{"compound": "K2TlCl3", "space_group": "Immm", "method": "HSE", "V/N [Å^3/atom]": 32.8}